| compound | system | functional | remark | result |
|---|---|---|---|---|
| wurtzite Al0.67Sc0.33N(0001) film sandwiched between Ti-terminated TiN(111) electrodes under short-circuit conditions | 8 cation planes thick, ordered alloy with zigzag chains of the rarer cation, rock-salt TiN strained to fit the film, abrupt single-domain model, with Sc in place of all the outermost cations at its top interface, at the bottom electrode | PBEsol on r²SCAN+rVV10 geometries | the same calculation in r2SCAN+rVV10 missed its lab check; the electrode is strained by up to 5.6%; carriers spilled into the film in r2SCAN+rVV10, so barriers and fields reflect a pinned band edge, not the interface; includes any change in the interface's bonding | change in electron Schottky barrier height on polarization reversal (P away from minus toward the electrode) -1.22 eV |
| a shorted capacitor of polar (Pca21) Hf0.5Zr0.5O2 (001) between W(110) electrodes | 8 cation planes thick, ordered alloy, bcc W strained to fit the film, abrupt single-domain model, polarization counted from cubic fluorite, with Mo in place of the metal of the electrode's first plane at its top interface, at the bottom electrode | LDA on r²SCAN+rVV10 geometries | the same calculation in r2SCAN+rVV10 missed its lab check; includes any change in the interface's bonding | change in electron Schottky barrier height on polarization reversal (P away from minus toward the electrode) -0.47 eV |
| wurtzite-phase Al0.75Y0.25N (0001) layer between two grounded Zr (0001) contacts | 8-cation-layer film, minority cations ordered in zigzag chains, hcp-Zr electrodes strained to the film lattice, monodomain | r²SCAN+rVV10 | this method missed its lab check; an interface reacted; a band edge is near the Fermi level in r2SCAN+rVV10, so carriers may spill into the film; includes any change in the interface's bonding | change in electron Schottky barrier height on polarization reversal (P away from minus toward the electrode) -1.23 eV; eff. screening length -0.045 Å |
| polar Pca2_1 Hf0.5Zr0.5O2(001) slab between the (110) faces of two chromium electrodes shorted together | sharp-interface monodomain model, 8 cation planes, ordered alloy supercell, Cr (bcc, Im-3m) strained to the film's in-plane cell, cubic fluorite reference for P | LDA on r²SCAN+rVV10 geometries | the same calculation in r2SCAN+rVV10 missed its lab check; the electrode is strained by up to 5.4%; includes any change in the interface's bonding | change in electron Schottky barrier height on polarization reversal (P away from minus toward the electrode) -0.28 eV |
| MFM capacitor at 0 V (ferroelectric: Pca21 Hf0.5Zr0.5O2 (001), both electrodes: Si-terminated CoSi2 (001)) | 8 cation planes thick, ordered alloy, fluorite-type CoSi2 strained to fit the film, abrupt single-domain model, polarization counted from cubic fluorite, with 1/2 H added for each outermost cation at its top interface, at the bottom electrode | LDA on r²SCAN+rVV10 geometries | the same calculation in r2SCAN+rVV10 missed its lab check; the electrode is strained by up to 5.1%; includes any change in the interface's bonding | change in electron Schottky barrier height on polarization reversal (P away from minus toward the electrode) -0.08 eV |
| polar Pca2_1 ZrO2(001) slab between the Ti faces of two TiC(111) electrodes shorted together | 8 cation monolayers, rocksalt TiC epitaxially strained to the ferroelectric, atomically sharp interfaces, monodomain, P referenced to the Fm-3m fluorite phase | TASK on r²SCAN+rVV10 geometries | the same calculation in r2SCAN+rVV10 missed its lab check; includes any change in the interface's bonding | change in electron Schottky barrier height on polarization reversal (P away from minus toward the electrode) 0.16 eV |
| a shorted capacitor of tetragonal (P4mm) PbZr0.5Ti0.5O3 (001) between Cr(001) electrodes | 16 cation planes thick, ending in (Zr,Ti)O2 below and PbO above, ordered alloy, bcc Cr strained to fit the film, abrupt single-domain model, at the bottom electrode | PBEsol with a finer k-mesh on r²SCAN+rVV10 geometries | the same calculation in r2SCAN+rVV10 missed its lab check; sensitive to spin; a band edge may be pinned at the Fermi level; carriers spilled into the film in r2SCAN+rVV10, so barriers and fields reflect a pinned band edge, not the interface; electrons in the film probably pin an interface's barrier; includes any change in the interface's bonding | change in electron Schottky barrier height on polarization reversal (P away from minus toward the electrode) 0.38 eV |
| polar Pca2_1 ZrO2(001) slab between the (110) faces of two tungsten electrodes shorted together | 8 cation planes thick, bcc W strained to fit the film, abrupt single-domain model, polarization counted from cubic fluorite, with 1/2 F added for each outermost cation at its top interface, at the bottom electrode | RPBE on r²SCAN+rVV10 geometries | the same calculation in r2SCAN+rVV10 missed its lab check; includes any change in the interface's bonding | change in electron Schottky barrier height on polarization reversal (P away from minus toward the electrode) -0.30 eV |